Simulation summary

compound & theory & result \\
\hline
WS₂ (dopant: Ta, doping density: 10^17.1/cm³, growth: 600 °C at anion share 0.3) & VASP (PBEsol) & log10 of the holes per cm³ 16.87; log10 of the solubility per cm³ 20.67; supersaturation -1.26 eV \\
SnS (dopant: Na, doping density: 10^19.63/cm³, growth: 450 °C at anion share 1) & HSE (33% exact exchange) defect energies in mass action & log10 of the holes per cm³ 19.63; log10 of the compensating charge per cm³ 15.37; supersaturation 0.00250 eV \\